Sn on Si's site near the interface of SiO2 on the polar faces of 4H-SiC, 1.2 Å into the amorphous SiO2 from interface 2, the C face, (000-1), of 4H-SiC against SiO2, at a site bonded to 1 C + 3 O, Fermi level at the VBM of 4H-SiC, against grey Sn and Si by HSE06 hybrid DFT (remark: one site in one model; includes a wider rearrangement of the stack; its depth differs with its charge; a hybrid's energy for a metal is a doubtful reference; not checked against measurements) => defect formation energy E_f for q = -1 7.87 eV, defect formation energy E_f for q = -2 10.70 eV
cyclo[CCHCHCHCH] adsorbed on Al-terminated γ-TiAl(110) precovered with 15.3 Al per nm², supercell area of 1.37 nm² by RPBE//rev-vdW-DF2 (remark: the same calculation in rev-vdW-DF2 missed its lab check on clean surfaces) => E_f (vs. CH₄(g), H₂(g)) 6.54 eV, ΔΔE_ads vs. clean surface (positive = weaker binding) -0.92 eV
Al/Ru-terminated RuAl(110) with adsorbed CCHCHCHCCC by RPBE//rev-vdW-DF2 (remark: the same calculation in rev-vdW-DF2 missed its lab check) => E_f (vs. CH₄(g), H₂(g)) 10.12 eV
interstitial H near the interface of pseudomorphic Ge on Si(001), interface 1, 7.3 Å on the Ge side, 2 Ge coordination for charge +1, 1 Ge coordination for charge -1, EF = EV of Ge, μ referenced to H₂ molecules by HSE06 hybrid DFT (remark: one site in one model; a charge may be bound only by the small cell; not checked against measurements) => defect formation energy E_f for q = 0 2.04 eV
interstitial hydrogen close to the interface of o-Hf₀.₅Zr₀.₅O₂(100) with amorphous Al₂O₃, 0.2 Å into the orthorhombic Hf0.5Zr0.5O2 from interface 2, bonded to 1 O at charge +1, bonded to 1 Al at charge -1, Fermi level at the VBM of orthorhombic Hf0.5Zr0.5O2, against H2 molecules by HISS (remark: one site in one model; not checked against measurements) => defect formation energy E_f for q = +1 -3.59 eV
H interstitial near the Al₂O₃–Ge(001) interface, 4.6 Å into the amorphous Al2O3 from interface 1, the upper (001) face of Ge against Al2O3, bonded to 1 O at charge +1, bonded to 2 Al at charge -1, Fermi level at the VBM of Ge, against H2 molecules by HSE06 hybrid DFT (remark: one site in one model; not checked against measurements) => defect formation energy E_f for q = -1 2.86 eV
O-site Cl dopant in amorphous InGaZnO (In/Ga/Zn = 4/1/1), original O coordination: 1 Ga at 2.00 Å, 1 Zn at 2.07 Å, 2 In at 2.27 and 2.30 Å, electron chemical potential at the CBM, referred to half a molecule each of Cl₂ and O₂ by HSE06 (relaxed in HSE06) (remark: a learned potential made the glass; not checked against measurements; one site in one model) => E^f (q = +1) 0.99 eV
Si atom adsorbed on Mo(321) at a Si precoverage of 5.4 nm⁻², supercell area of 1.11 nm² by rev-vdW-DF2 (remark: this method missed its lab check on clean surfaces) => E_f (vs. SiH₄(g), H₂(g)) -0.74 eV, ΔΔE_ads vs. clean surface (positive = weaker binding) 1.06 eV
Au on Si's site near the interface of pseudomorphic Si0.75Ge0.25 on Si(001), 2.1 Å into the Si0.75Ge0.25 from interface 1, at a site bonded to 4 Si, Fermi level at the VBM of Si0.75Ge0.25, against fcc Au and Si by r2SCAN meta-GGA (remark: one site in one model; not checked against measurements) => defect formation energy E_f for q = +1 1.61 eV, defect formation energy E_f for q = 0 1.57 eV, defect formation energy E_f for q = -1 1.79 eV, defect formation energy E_f for q = -2 2.48 eV
interstitial O in amorphous In-Ga-O with an In/Ga atomic ratio of 2/1, at a site where it rests at charge 0 as a peroxide ion, with O bonded to Ga at 2.14 Å, In at 2.24 Å, In at 2.44 Å, and O bonded to Ga at 2.05 Å, In at 2.23 Å, In at 2.40 Å, In at 2.63 Å, Fermi level at the conduction band minimum, against ½O2 by DD-PBE0 (remark: a learned potential made the glass; not checked against measurements, and a related check on crystals missed; one site in one model) => E^f (q = -2) -2.03 eV
W substituting for Hf near the interface of amorphous HfO₂ on single-layer WSe₂, 1.8 Å into the amorphous HfO2 from interface 1, at a site bonded to 5 O, Fermi level at the VBM of monolayer WSe2, against bcc W and hcp Hf by HSE06+D3(BJ) (remark: one site in one model; a hybrid's energy for a metal is a doubtful reference; not checked against measurements) => defect formation energy E_f for q = 0 6.09 eV
SiO₂/GaN(11̄00) interface with a nearby nitrogen vacancy, 0.5 Å into the GaN from interface 1, at a site bonded to 3 Ga + 1 Si, Fermi level at the VBM of GaN, against N2 molecules by HSE06 hybrid DFT (remark: one site in one model; the defect moves or rebonds away from this site; includes a wider rearrangement of the stack; not checked against measurements) => defect formation energy E_f for q = +3 -2.50 eV